Simulation summary

Ag2Au2Ca2GeSi3 (C2, No. 5) was studied in DFT (LDA) (remark: doubtful: it includes the strain energy of another functional's geometry), where its E_mix (ref. CaAuAgGe2 and CaAuAgSi2, both I-4m2) equals -0.692 meV/atom.